* beta-MoSi₂, uniaxially strained by -1% along [112̄0]: GGA-PBEsol (remark: doubtful: the gap is so narrow that the bands may be crossed or inverted) calculated band gap 0.03 eV